{"compound": "amorphous In-Ga-Zn-O (In:Ga:Zn = 5:1:3)", "system": "In atom (bonded to 6 O at 2.09 to 2.35 Å), non-defective cell, melt-quench realization 4", "method": "HSE06 on r2SCAN geometries", "remark": "such values missed their lab check, which had only other elements; a learned potential made the glass", "¹¹⁵In nuclear quadrupole coupling constant (C_Q) [MHz]": -132}
{"compound": "amorphous ternary oxide containing indium and gallium in a mole ratio of 1 to 1", "system": "In atom (bonded to 4 O and 1 H; to 5 O without the defect; 1.97 Å from the defect) at an O vacancy holding one H (charge -1; as H on metal; the missing O was bonded to 3 In; nearest metals In at 1.6 Å, In at 2.1 Å, Ga at 3.1 Å, In at 3.5 Å and In at 3.6 Å)", "method": "HSE06 on r2SCAN geometries", "remark": "such values missed their lab check, which had only other elements; a learned potential made the glass; it may ionize in a larger cell; metals trap two of the electrons, and in HSE06 such forms are almost never as stable as charge +1", "¹¹⁵In nuclear quadrupole coupling constant (C_Q) [MHz]": 298}
{"compound": "InGaZnO4 quenched into the amorphous state at 3 K ps⁻¹", "system": "In atom (bonded to 6 O; 3.15 Å from the defect) at interstitial H (charge -1; as H on metal; nearest metals In at 1.8 Å, Zn at 1.9 Å, Zn at 2.1 Å, Zn at 2.3 Å and In at 3.2 Å)", "method": "HSE06 on r2SCAN geometries", "remark": "such values missed their lab check, which had only other elements; a learned potential made the glass; usually not the lowest form at this charge; includes a lasting rearrangement of the glass", "¹¹⁵In nuclear quadrupole coupling constant (C_Q) [MHz]": -178}
{"compound": "amorphous ternary oxide containing indium and gallium in a mole ratio of 3 to 1", "system": "In atom (bonded to 6 O; 3.74 Å from the defect) at interstitial H (charge -1; as a hydroxyl; nearest metals In at 2.6 Å, In at 2.6 Å, In at 2.6 Å, In at 2.8 Å and In at 3.1 Å)", "method": "LAK on r2SCAN geometries", "remark": "such values missed their lab check, which had only other elements; a learned potential made the glass; it may ionize in a larger cell; metals trap two of the electrons, and in HSE06 such forms are almost never as stable as charge +1; includes a lasting rearrangement of the glass", "¹¹⁵In nuclear quadrupole coupling constant (C_Q) [MHz]": 200}
{"compound": "amorphous In-Ga-Zn-O (In:Ga:Zn = 2:3:1)", "system": "In atom (bonded to 6 O at 2.12 to 2.43 Å), non-defective cell, melt-quench realization 1", "method": "LAK on r2SCAN geometries", "remark": "such values missed their lab check, which had only other elements; a learned potential made the glass", "¹¹⁵In nuclear quadrupole coupling constant (C_Q) [MHz]": 105}
{"compound": "amorphous ternary oxide containing indium and zinc in a mole ratio of 1 to 1", "system": "In atom (bonded to 6 O at 2.12 to 2.28 Å), non-defective cell, melt-quench realization 4", "method": "r2SCAN with semicore states", "remark": "such values missed their lab check, which had only other elements; a learned potential made the glass", "¹¹⁵In nuclear quadrupole coupling constant (C_Q) [MHz]": 156}
{"compound": "amorphous In2O3", "system": "In atom (bonded to 5 O; 3.18 Å from the defect) at interstitial H (charge +1; as a hydroxyl; nearest metals In at 2.6 Å, In at 2.8 Å, In at 2.9 Å, In at 3.2 Å and In at 3.3 Å)", "method": "DFT-r2SCAN", "remark": "such values missed their lab check, which had only other elements; a learned potential made the glass; the sign means little, as η is near 1", "¹¹⁵In nuclear quadrupole coupling constant (C_Q) [MHz]": -172, "ηQ": 0.92}
{"compound": "amorphous In-Ga-Zn-O (In:Ga:Zn = 3:1:2)", "system": "In atom (bonded to 6 O; 3.40 Å from the defect) at an O vacancy (charge 0; the missing O was bonded to 2 In and 1 Ga; nearest metals In at 1.5 Å, In at 1.6 Å, Ga at 2.9 Å, Ga at 3.1 Å and In at 3.4 Å)", "method": "DFT-r2SCAN", "remark": "such values missed their lab check, which had only other elements; a learned potential made the glass; it may ionize in a larger cell; includes a lasting rearrangement of the glass", "¹¹⁵In nuclear quadrupole coupling constant (C_Q) [MHz]": 228, "ηQ": 0.23}